Compound	Symmetry	System	Functional	Remark	Result
180° domain boundary on (112̄0) in wurtzite InN	-	a-plane (armchair) inversion domain boundary, -4% basal-plane biaxial strain	r²SCAN+rVV10	this method missed its lab check; one structure has almost no gap	normal expansion at the domain wall, δ⊥ 8 pm
α-cristobalite SiO₂(101) surface with 4.9 single silanol groups per nm²	-	O atom (in C7H12HfNO; bonded to H and Hf; accepting an H bond from O, donating an H bond to O) of the adsorbed product of the step O-Hf(C5H5)(NMe2)2* + H2O → O-Hf(C5H5)(NMe2)(OH)* + HNMe2 (earlier: HfCp(NMe2)3 binds at O-H and loses NMe2 as HNMe2), coverage = 0.61/nm2	PBEsol ΔSCF on r²SCAN+rVV10 geometries	its lab check passed, but had no case like this; the product may have lower forms	oxygen 1s ionisation energy referred to the adsorbate-free surface's vacuum level after calibration against a single measured line 537.33 eV; EB(O 1s) − EB(substrate O 1s) -0.61 eV
β-Si₃N₄(101̄0) surface with 4.5 NH₂/nm² and 4.5 NH/nm²	-	reaction NH2* + aniline → NHPh* + NH3 (surface group's replacement), simulation cell of area 1.32 nm²	r²SCAN+rVV10	-	slab HOMO energy vs. vacuum before reaction -4.84 eV; energy of the slab's lowest unoccupied state relative to the vacuum level before reaction -0.72 eV; slab HOMO energy vs. vacuum after reaction (any gas-phase product removed) -4.92 eV; energy of the slab's lowest unoccupied state relative to the vacuum level after reaction and removal of any gas-phase product -0.91 eV
gaseous ZnHI	-	name: hydridoiodozinc	PBE0-D3(BJ)//ωB97X-D3(BJ)	not checked against measurements	vertical ionization energy 9.71 eV; adiabatic IP 9.56 eV; adiabatic electron affinity (AEA) 0.55 eV
cubic strontium titanate	Pm3̄m	S on the O site (SO), chemical potentials referenced to the elemental phases	HSE06	not checked against measurements	ΔHf (EF = E_VBM + Eg/2) 4.31 eV; most stable charge state with the Fermi level at midgap 0.00 e; E_f(q = +4, EF = E_VBM) -2.20 eV; E_f(q = 0, EF = E_VBM) 4.31 eV
(100) AgCl	-	reaction Ag* + Cl* + 2 PMe3(g) → Ag vacancy + AgCl(PMe3)2(g) at a top Ag atom (originally bonded to 4 Cl), cell area 1.81 nm²	ωB97M-V//r²SCAN+rVV10	not checked against measurements; the whole slab distorted, so it may not be the real surface	overall reaction energy per atom removed 0.68 eV
SiGe (space group F-43m) doped with Sb to 1.5×10²¹ cm⁻³ (6.25% substitution of Ge)	-	ordered-alloy model without spin-orbit coupling, periodic arrangement of neutral dopant atoms, undoped bulk r2SCAN cell dimensions	r2SCAN	the same calculation in HSE06 missed its lab check	calculated bandgap shift upon doping, measured between the host-like band edges -0.021 eV
electron-induced cleavage of a free ScI₂(OH) molecule into neutral ScI₂, the OH⁺ fragment ion and 2 outgoing electrons	-	-	PBE0-D3(BJ)//ωB97X-D3(BJ)	not checked against measurements	thermochemical reaction threshold ΔE(0 K) 18.28 eV
the reaction cyclo[C(CH2)CHCHCHCH]* + O* → cyclo[C(CH2)CCHCHCH]* + OH* on Pt(111)	-	-	rev-vdW-DF2	not checked against measurements	reaction energy relative to isolated adsorbed species, without coadsorbate interactions 0.86 eV
Ir(111) (clean surface)	-	C atom (bonded to H, 2 C and Co; one of 5 alike) of intact adsorbed CoCp(CO)2, coverage = 0.98/nm2	r²SCAN ΔSCF on r²SCAN+rVV10 geometries	its lab check passed, but had no case like this; partly dissociated, with a bond stretched by over 18%; at best metastable, as a reacted form is lower	C 1s core-level binding energy relative to EF (calibrated against one experimental peak) 284.36 eV
gas-phase dissociative ionization e⁻ + Fe(C4H6) → Fe + 1,3-C4H6⁺ + 2 e⁻	-	ligand: butadiene	CCSD(T)//ωB97X-D3(BJ)	not checked against measurements	thermochemical reaction threshold ΔE(0 K) 9.96 eV
F adatom on free-standing monolayer 2H-MoSe₂	-	-	rev-vdW-DF2	not checked against measurements	neutral-state formation energy with gaseous F₂ as the reference phase -0.77 eV
SnS-structured monolayer SnSe	-	at -2% strain along the armchair axis with the other axis held, uniform polarization reversal at fixed lattice	r²SCAN+rVV10	not checked against measurements	polarization switching barrier 37.33 meV per 4-atom cell
Ta-doped stepped Rh(211) (one dopant atom on the Rh site 0.7 Å below the surface)	-	-	rev-vdW-DF2	-	Ta z-coordinate relative to the top atoms of the clean slab (positive towards vacuum) -0.70 angstrom; Δr(Ta) relative to the lattice site 0.05 angstrom; distance between Ta and the closest Rh atom 2.60 angstrom; net charge on tantalum (Bader partitioning) 1.35 e; maximum relaxation distance of any host atom 0.05 angstrom
gaseous TaF4(SMe)	-	name: tetrafluoro(methanethiolato)tantalum	ωB97M-V without VV10//ωB97X-D3(BJ)	not checked against measurements	mean electronic polarisability at zero frequency 11.2 Å3
aqueous [WOF3(OH)(H2O)]	-	distorted octahedral, singlet	ωB97M-V/SMD//B3LYP-D4 with no outer waters	-	HOMO level -12.179 eV; energy of the lowest unoccupied molecular orbital (which may be diffuse) -0.556 eV; continuum solvation free energy ΔG_solv -99.8 kJ mol⁻¹; total dipole μ_tot 9.75 D
gaseous AlClI	-	name: chloroiodoaluminium	ωB97M-V//ωB97X-D3(BJ)	-	Al 3s character of the excess-electron orbital in the relaxed anion 46 %; I 5p character of the excess-electron orbital in the relaxed anion 22 %; Al 3p character of the excess-electron orbital in the relaxed anion 17 %; Cl 3p character of the excess-electron orbital in the relaxed anion 10 %; portion of the geometry-optimised anion's extra-electron orbital falling outside the shells occupied in the free atoms 4 %; root-mean-square (RMS) radius of the orbital occupied by the extra electron in the geometry-optimized anion 2.3 angstrom
anatase TiO2 with 4 Al for Ti and 2 O vacancies in 12 formula units	-	one quasi-random cell, stress-free, space group P1, the ideal anatase cell's axes a ≤ b	LDA	the same calculation in PBEsol on the r2SCAN+rVV10 structure missed its lab check	a-axis high-frequency permittivity ε∞ 4.85; high-frequency relative permittivity ε∞ in the b direction 4.55; ε∞ (E ∥ c) 4.84
Te-doped InAs (F-43m, 2.8×10²⁰ cm⁻³, 1.56% of As sites substituted)	-	periodically arranged neutral impurities, cell dimensions from r2SCAN+rVV10 for the undoped crystal, no spin-orbit interaction	TASK on r²SCAN geometries	not checked against measurements	host-core-aligned shift of the valence band maximum (VBM) with doping -0.027 eV; VBM spectral weight 99 %; fraction of the valence band edge state on tellurium 0.9 %; conduction-band shift ΔEc relative to the undoped crystal, aligned at the host cores -0.018 eV; retained spectral weight at the conduction band minimum (CBM) 100 %; Te character at the bottom of the conduction band 0.5 %
H-covered diamond(111)	-	reaction H(g) + H* → H2(g) (abstraction by a radical) at a surface C atom, surface supercell of 0.88 nm²	HSE06-D3(BJ)//r²SCAN+rVV10	not checked against measurements	pre-reaction adsorption energy, negative when bound 0.01 eV; overall reaction energy, from separated reactants to separated products -0.07 eV; E(adsorbed products) − E(separated reactants), before desorption -0.15 eV; desorption energy of the volatile product 0.08 eV
cleavage of the Si–O bond by HF in water for the Si(OSiH₃)(OH)₂-OSiH₃ cluster model of SiO₂	-	plus 2 explicit H2O, etchant conc. 1 M, proceeding associatively	r²SCAN-D4/SMD//B3LYP-D4	this method missed its lab check; in ωB97M-V/SMD it lies below a neighboring minimum, so is no barrier from that side	ΔG(separated reactants → TS2) at 25 °C (H transfer) 35.4 kJ mol⁻¹
amorphous InGaZnO₄ (a-InGaZnO₄)	-	Zn atom (neighbours O at 1.96, 2.00, 2.01 and 2.07 Å; nearest metal In at 2.95 Å; 2.26 Å from the defect) at an O vacancy holding one H (charge 0; as H on metal; the missing O was bonded to 2 In, 1 Ga and 1 Zn; nearest metals Ga at 2.1 Å, In at 2.2 Å, Zn at 2.3 Å, In at 2.3 Å and Zn at 3.3 Å)	r2SCAN	a learned potential made the glass; the structure isn't a minimum in HSE06; it may ionize in a larger cell; this form is never the stable one in HSE06	s-orbital spin population in the atom's PAW sphere 0.005 electrons; np↑ − np↓ within the atomic PAW sphere 0.007 electrons; local d spin magnetization in the PAW sphere 0.011 electrons
H_i defect in amorphous In-Ga oxide, cation ratio In:Ga = 2:1	-	charge +1 (hydroxyl), O–Ga bond length 1.89 Å, O–In 2.33 and 2.35 Å, H to next O 1.64 Å	r2SCAN	a learned potential made the glass; this method's wavenumbers just missed their lab check	ω(O-H), harmonic stretch 2993 cm^-1; O-H bond length 1.003 angstrom; Bader net charge on hydrogen 0.62 e
a-HfO₂ slab with 6.7 surface OH per nm²	-	H2O adsorbed on a full inhibitor layer of hexanethiol (bound by HexSH + OH* → C6H13S* + H2O; 4.2 per nm²), supercell area of 1.19 nm²	r²SCAN+rVV10	this method missed its lab check on layers' densities and losses; one patch of a glass that a learned potential made	adsorption energy for molecular (undissociated) adsorption, negative if favourable -0.76 eV
the gas-phase reaction Ga(NHtBu)3 → Ga(NHtBu)2 + NHtBu	-	-	ωB97M-V//PBE0-D3(BJ)	not checked against measurements	bond dissociation enthalpy (BDE) at 298 K 344.5 kJ mol⁻¹; reaction free energy at 298 K and 1 bar 282 kJ mol⁻¹; reaction free energy at 500 K and 1 bar 237 kJ mol⁻¹; reaction free energy at 700 K and 1 bar 193 kJ mol⁻¹
Si(111), with one H on each top Si atom	-	ordered monolayer of the alkene C8H8 (Si-H* + R-CH=CH2 → Si-CH2CH2R*, R = phenyl), 3.91 molecules per nm², 2 per cell	optB88-vdW on rev-vdW-DF2 geometries	this kind of calculation missed its lab check; such changes were mostly too negative	work function shift relative to the uncoated surface, from the vacuum potential step in the absence of band bending -0.51 eV
tungsten disilicide (WSi₂)	I4/mmm	freestanding [001]-oriented nanowire, 0.44 nm in diameter,, 9 atoms per unit cell, composition W₃Si₆	r2SCAN	this method missed its lab check on elements' work functions; partly reconstructed from the ideal cut; magnetic here, unlike the bulk, perhaps spuriously	work function Φ 4.28 eV
an isolated pair of neutral Al and Ni atoms	-	lowest electronic state found, relative to the separate atoms	scalar-relativistic ωB97M-V	not checked against measurements	two-body interaction energy at 0.5 Å separation 719.5 eV; two-body interaction energy at 0.6 Å separation 413.6 eV; two-body interaction energy at 0.7 Å separation 249.2 eV; two-body interaction energy at 0.8 Å separation 148.1 eV; two-body interaction energy at 0.9 Å separation 87.54 eV; two-body interaction energy at 1 Å separation 52.20 eV
gas-phase reaction SrCp2 → SrCp + Cp	-	-	a collision-limit estimate on PBE0-D3(BJ)	not checked against measurements	upper-bound log10 k(p→∞) at 200 °C, with k in s⁻¹ -21.2; upper-bound log10 k(p→∞) at 300 °C, with k in s⁻¹ -14.2; upper-bound log10 k(p→∞) at 400 °C, with k in s⁻¹ -9.3
α-tin monoxide	P4/nmm	Br on the O site (BrO)	r²SCAN+rVV10	-	shortest Br–Sn bond length, q = +1 2.68 angstrom; Δr(Br) from the lattice site, q = +1 0.29 angstrom
cyclo[C(C(CH)(CH₃))CHCHC(CH₂)CHCH]* on Ru(0001)	-	-	rev-vdW-DF2	-	shortest interfacial C–Ru bond, adsorbate C to surface Ru 2.06 angstrom; intra-adsorbate C–H bond length 1.14 angstrom; maximum C–C bond distance in the adsorbate 1.51 angstrom
CuAl intermetallic	C2/m	Cu vacancy (VCu), 4i Wyckoff site of Cu, closest atom Al at a distance of 2.38 Å, unit cell with β = 125°	r²SCAN + defect scattering theory	not checked against measurements	Δρ0,avg/c in the dilute limit 3.37 μΩ cm per at.%; a-axis residual resistivity per atomic percent in the dilute limit 3.62 μΩ cm per at.%; residual resistivity increase per at.% of defects along [010], dilute limit 3.05 μΩ cm per at.%; out-of-plane (c-axis) residual resistivity per at.%, dilute limit 2.95 μΩ cm per at.%